Calculations on C15H15FN4O4 (P-1) with r²SCAN+rVV10 yield a distance to the next valence band of 0.01 eV.
Calculations on triclinic C14H10N2O4PtS4 (P-1, no. 2) with r²SCAN+rVV10 yield a distance to the next valence band of 0.12 eV.
With r²SCAN+rVV10, we obtain for tetragonal Tl5Se2Cl (P4/ncc, no. 130) a distance to the next valence band of 0.45 eV.
With r²SCAN+rVV10, we obtain for monoclinic DyLaRb2Se4 (P2/m, no. 10) a distance to the next valence band of 0.00 eV.
With r²SCAN+rVV10, we obtain for orthorhombic Cs5SbO4F2 (Amm2, no. 38) a distance to the next valence band of 0.03 eV.
With r²SCAN+rVV10, we obtain for monoclinic InNaRb2I4 (P2/m, no. 10) a distance to the next valence band of 1.23 eV.
Calculations on β-GaO2H with r2SCAN yield a distance to the next valence band of 0.15 eV.
With r²SCAN+rVV10, we obtain for tetragonal Cu4KRbP2 (I-4m2, no. 119) a distance to the next valence band of 0.00 eV.
With r2SCAN, we obtain for orthorhombic KB3N2H12 (Cmcm, no. 63) a distance to the next valence band of 0.00 eV.
With r²SCAN+rVV10, we obtain for orthorhombic AgCeRbS3 (Cmcm, no. 63) a distance to the next valence band of 0.00 eV.
With r2SCAN, we obtain for cubic Sn3Mg8Ge (Pm-3m, no. 221) a distance to the next valence band of 0.00 eV.
With r²SCAN+rVV10, we obtain for triclinic NbNa2KBr8 (P-1, no. 2) a distance to the next valence band of 0.04 eV.
Calculations on triclinic TaSbF10 (P-1, no. 2) with r²SCAN+rVV10 yield a distance to the next valence band of 0.00 eV.
With r²SCAN+rVV10, we obtain for triclinic C8H16Cl2N2OPtS (P-1, no. 2) a distance to the next valence band of 0.07 eV.
With r²SCAN+rVV10, we obtain for tetragonal PbCsI2Cl (P4/mmm, no. 123) a distance to the next valence band of 1.17 eV.
Calculations on high-pressure clinoenstatite (MgSiO3) (C2/c) with r2SCAN yield a distance to the next valence band of 0.22 eV.
With r2SCAN, we obtain for monoclinic NpCe2Na3N6 (C2/m, no. 12) a distance to the next valence band of 0.11 eV.
Calculations on FrLiCdPo2 (I-4m2) with r²SCAN+rVV10 yield a distance to the next valence band of 0.00 eV.
With r2SCAN, we obtain for orthorhombic HgZnAsO5H (Pnma, no. 62) a distance to the next valence band of 0.00 eV.
With r2SCAN, we obtain for rhombohedral Ga3LiK2F12 (R-3m, no. 166) a distance to the next valence band of 0.00 eV.
Calculations on monoclinic GaZn2AsO6 (C2/c, no. 15) with r2SCAN yield a distance to the next valence band of 0.00 eV.
With r2SCAN, we obtain for RhLuO3 perovskite a distance to the next valence band of 0.00 eV.
With r²SCAN+rVV10, we obtain for orthorhombic Bi3AlBa3 (Cmce, no. 64) a distance to the next valence band of 0.00 eV.
Calculations on orthorhombic IrGaS (Pmn2_1, no. 31) with r2SCAN yield a distance to the next valence band of 0.00 eV.
With r2SCAN, we obtain for tetragonal Cd2Na2CsF7 (I4/mmm, no. 139) a distance to the next valence band of 0.00 eV.
With r²SCAN+rVV10, we obtain for Na2Pb2USe6 (C2/m) a distance to the next valence band of 0.36 eV.
With r2SCAN, we obtain for rhombohedral AgLiF6 (R-3, no. 148) a distance to the next valence band of 0.08 eV.
With r2SCAN, we obtain for orthorhombic Ag2ClF (Cmce, no. 64) a distance to the next valence band of 0.00 eV.
Calculations on orthorhombic AlHg2KS4 (I222, no. 23) with r²SCAN+rVV10 yield a distance to the next valence band of 0.16 eV.
With r²SCAN+rVV10, we obtain for monoclinic ScPaSr2As4 (P2/m, no. 10) a distance to the next valence band of 0.00 eV.
Calculations on monoclinic NaGeAs3 (P2_1/m, no. 11) with r²SCAN+rVV10 yield a distance to the next valence band of 0.64 eV.
Calculations on rhombohedral MgTl3Na3Cl8 (R-3m, no. 166) with r²SCAN+rVV10 yield a distance to the next valence band of 0.29 eV.